Simulation summary

With r2SCAN+rVV10, we obtain for olivine-type LiCoAsO4 a density of 4.57 g/cm³, an energy above competing phases of 45 meV/atom and a cohesive energy of 4.64 eV/atom.

Calculations on Ca8O7(O2) (space group Immm, no. 71) (nonmagnetic calculation) with r2SCAN yield a density of 3.30 g/cm³ and a cohesive energy of 5.45 eV/atom.

With r2SCAN, we obtain for Ti3Sn2O10 (space group P-42_1m, no. 113) a density of 5.40 g/cm³, an energy above competing phases of 26 meV/atom and a cohesive energy of 5.98 eV/atom.

With optB86b-vdW, we obtain for DyBr2Cl (space group C2/m, no. 12) a density of 4.50 g/cm³ and an energy above competing phases of 27 meV/atom.